Computed values

formula  system  functional  remark  lower bound on the uptake rate on Ru(0001) relative to that on Si₂N₂O at 150 °C, as log10  lower bound on the uptake rate on Ru(0001) relative to that on Si₂N₂O at 250 °C, as log10  lower bound on the uptake rate on Ru(0001) relative to that on Si₂N₂O at 350 °C, as log10  upper estimate of log10 of the uptake rate on Ru(0001) relative to Si₂N₂O at 150 °C  upper estimate of log10 of the uptake rate on Ru(0001) relative to Si₂N₂O at 250 °C  upper estimate of log10 of the uptake rate on Ru(0001) relative to Si₂N₂O at 350 °C
bare Ru(0001) versus amorphous Si2N2O with 1.7 NH2, 3.4 OH and 3.4 NH per nm²  initial uptake of (1-ethyl-1,4-cyclohexadiene)(ethylbenzene)ruthenium with no inhibitor, p_precursor = 10 Pa  transition-state theory on r²SCAN+rVV10 (no better than guessing on published processes)  this method missed its lab check on sticking probabilities; first steps on ideal surfaces, not a film's selectivity; one patch of a glass that a learned potential made; the limits are for a further step that takes 1 s or no time; the slab has a lower form; this approach missed its lab check on selectivity; uptake on Ru(0001) may be too high; uptake on Si2N2O may be too low  13.5  12.3  11.4  15.8  16.6  17.2